DFT results

| compound | space group | system | method | remark | result |
|---|---|---|---|---|---|
| alpha-quartz germanium dioxide | - | vacancy on the O sublattice complexed with a C-for-O substitution (V_O–C_O), lowest-energy structure on the migration pathway | PBEsol | a rival form or path lies close; not checked against measurements | lowest of the three principal elastic dipole components, charge -2, Fermi level pinned to the VBM (positive = lattice dilation) -9.3 eV; intermediate principal component of the defect elastic dipole in charge state -2, Fermi energy at the valence-band maximum, positive for a defect that expands the host -7.1 eV; maximum principal elastic dipole, charge -2, EF − E_VBM = 0 (positive for expansion) 2.6 eV |
| monoclinic HfO2 | P21/c | Sc on Hf's site next to W on Hf's site, in its lowest form at each charge | HSE06 | the supercell may bias an open shell's anisotropy; not checked against measurements | lowest of the three principal elastic dipole components, charge -1, Fermi level pinned to the VBM (positive = lattice dilation) -6.4 eV; intermediate principal component of the defect elastic dipole in charge state -1, Fermi energy at the valence-band maximum, positive for a defect that expands the host -4.8 eV; maximum principal elastic dipole, charge -1, EF − E_VBM = 0 (positive for expansion) -0.1 eV |
| alpha-alumina | R-3c | Mg-for-Al substitution complexed with a Hf-for-Al substitution (Mg_Al–Hf_Al), lowest-energy structure taken separately for each charge | HSEsol | the supercell may bias an open shell's anisotropy; not checked against measurements | lowest of the three principal elastic dipole components, charge +1, Fermi level pinned to the VBM (positive = lattice dilation) 21.9 eV; intermediate principal component of the defect elastic dipole in charge state +1, Fermi energy at the valence-band maximum, positive for a defect that expands the host 24.4 eV; maximum principal elastic dipole, charge +1, EF − E_VBM = 0 (positive for expansion) 27.1 eV |
| monoclinic zirconia | - | vacancy on the O sublattice complexed with a La-for-Zr substitution (V_O–La_Zr), lowest-energy structure taken separately for each charge | HSE06 | the supercell may bias an open shell's anisotropy; not checked against measurements | minimum principal component of the elastic dipole tensor for q = 0 (positive = expansive) 4.3 eV; median of the three elastic dipole tensor eigenvalues for the defect with charge 0 (positive when the crystal tends to expand) 12.0 eV; elastic dipole tensor, max. principal value (q = 0, > 0 for expansion) 16.3 eV |
| wurtzite zinc oxide | P63mc | In-for-Zn substitution complexed with an Ag-for-Zn substitution (In_Zn–Ag_Zn), lowest-energy structure taken separately for each charge | r2SCAN | not checked against measurements | lowest of the three principal elastic dipole components, charge +1, Fermi level pinned to the VBM (positive = lattice dilation) 11.4 eV; intermediate principal component of the defect elastic dipole in charge state +1, Fermi energy at the valence-band maximum, positive for a defect that expands the host 13.5 eV; maximum principal elastic dipole, charge +1, EF − E_VBM = 0 (positive for expansion) 17.9 eV |
| beta-gallium oxide | - | Ga self-interstitial complexed with a N-for-O substitution (Ga_i–N_O), lowest-energy structure taken separately for each charge | r2SCAN | not checked against measurements | minimum principal component of the elastic dipole tensor for q = 0 (positive = expansive) 21.6 eV; median of the three elastic dipole tensor eigenvalues for the defect with charge 0 (positive when the crystal tends to expand) 23.3 eV; elastic dipole tensor, max. principal value (q = 0, > 0 for expansion) 29.8 eV |
| bixbyite In2O3 | Ia-3 | Ag on In's site, in its lowest form at each charge | DD-r²SCAN | the supercell may bias an open shell's anisotropy; not checked against measurements | lowest of the three principal elastic dipole components, charge +1, Fermi level pinned to the VBM (positive = lattice dilation) -5.7 eV; intermediate principal component of the defect elastic dipole in charge state +1, Fermi energy at the valence-band maximum, positive for a defect that expands the host -1.9 eV; maximum principal elastic dipole, charge +1, EF − E_VBM = 0 (positive for expansion) -0.5 eV |